Calculated properties

Within r2SCAN, the (001) surface of Lu3GeS2 in Immm is found to have a surface energy per unit area of 1.1 J m-2.

The (101) face of triclinic Ga4 Sb4 Te1 Zn1 in P1, #1 was studied in r²SCAN+rVV10, where its surface energy per unit area equals 0.7 J m-2.

Within PBEsol, the (112) face of tetragonal Al6 Hf1 Zr1 in P4/mmm, #123 is found to have a surface energy per unit area of 1.7 J m-2.

Within r²SCAN+rVV10, the (111) surface of TaIrSi in F-43m (remark: may be polar) is found to have a surface energy per unit area of 2.6 J m-2.

Within r2SCAN, the (11-22) face of trigonal Co3 Fe10 Si11 in P3, #143 is found to have a surface energy per unit area of 2.2 J m-2.

Within r2SCAN, the (211) face of cubic Hf3 P4 in I-43d, #220 is found to have a surface energy per unit area of 1.1 J m-2.

Within r2SCAN, the (011) face of orthorhombic Be1 Li1 O4 Ta1 in Pnma, #62 is found to have a surface energy per unit area of 1.0 J m-2.

Within r2SCAN, the (001) face of tetragonal K1 O7 Si2 Ta1 in P4bm, #100 (remark: may be polar) is found to have a surface energy per unit area of 0.8 J m-2.

Within r2SCAN, the (201) face of monoclinic C3 Mo2 Zr2 in C2/m, #12 is found to have a surface energy per unit area of 2.3 J m-2.

Within r2SCAN, the (20-21) surface of DyPtIn in P-62m is found to have a surface energy per unit area of 1.2 J m-2.

Within r²SCAN+rVV10, the (110) face of TlSe-type InGaSe2 in I4/mcm, #140 is found to have a surface energy per unit area of 0.3 J m-2.

The (0001) face of trigonal H1 K2 in P-3m1, #164 was studied in r2SCAN, where its surface energy per unit area equals 0.3 J m-2.

The (3-1-21) surface of PKU-5 (Al4B6O15) was studied in r2SCAN, where its surface energy per unit area equals 1.1 J m-2.

Within r2SCAN, the (321) face of Th3P4-type La3Se4 is found to have a surface energy per unit area of 0.7 J m-2.

Within r²SCAN+rVV10, the (11-21) face of hexagonal Cd2 Hg1 in P63/mmc, #194 is found to have a surface energy per unit area of 0.7 J m-2.

The (10-2) face of monoclinic Hg1 Pb1 S1 in P21/m, #11 was studied in r²SCAN+rVV10, where its surface energy per unit area equals 0.3 J m-2.

Within r²SCAN+rVV10, the (103) face of tetragonal Ag1 Br2 in P4/nmm, #129 (remark: perhaps lowered by a distortion) is found to have a surface energy per unit area of 0.2 J m-2.

Within r2SCAN, the (111) face of orthorhombic Hf2 Mo1 Sn3 Ta6 in Cccm, #66 is found to have a surface energy per unit area of 2.0 J m-2.

Within r2SCAN, the (106) face of orthorhombic La3 Ni3 Si7 in Amm2, #38 (ISPIN = 1) is found to have a surface energy per unit area of 1.4 J m-2.

Within r2SCAN, the (110) face of tetragonal Al1 O6 Sb1 Ti1 in P42nm, #102 is found to have a surface energy per unit area of 1.1 J m-2.

The (21-31) face of hexagonal B2 Be3 Co1 Cr3 in P-62m, #189 was studied in PBEsol, where its surface energy per unit area equals 3.4 J m-2.

Within r2SCAN, the (0001) face of rhombohedral Ca1 La3 Rh8 in R3m, #160 is found to have a surface energy per unit area of 1.5 J m-2.

Within r2SCAN, the (101) face of monoclinic La1 Mg5 S11 Sb9 Se9 in Cm, #8 is found to have a surface energy per unit area of 0.2 J m-2.

Within r²SCAN+rVV10, the (110) face of cubic Ga5 Lu3 O12 in Ia-3d, #230 is found to have a surface energy per unit area of 2.3 J m-2.

The (001) surface of GdReCo in Imma was studied in r2SCAN, where its surface energy per unit area equals 2.0 J m-2.

The (10-11) surface of K2Pb3ThF12 in P-6 was studied in r2SCAN, where its surface energy per unit area equals 0.4 J m-2.

The (10-13) surface of WMoTe2Se2 in P-6m2 was studied in r²SCAN+rVV10 (remark: may be polar), where its surface energy per unit area equals 1.0 J m-2.

The (010) surface of InGe2P in Pmn21 was studied in r²SCAN+rVV10, where its surface energy per unit area equals 0.8 J m-2.

Within r²SCAN+rVV10, the (120) face of orthorhombic Cs3 Sb1 Te4 in Pnma, #62 is found to have a surface energy per unit area of 0.3 J m-2.

The (11-20) face of θ-Ni2Si in P63/mmc, #194 (ISPIN = 1) was studied in r2SCAN, where its surface energy per unit area equals 1.8 J m-2.

The (213) face of tetragonal Al1 Cu3 S4 in I-42m, #121 was studied in r2SCAN, where its surface energy per unit area equals 0.6 J m-2.

The (0001) surface of Li2AlB2 in R-3m was studied in r²SCAN+rVV10, where its surface energy per unit area equals 0.7 J m-2.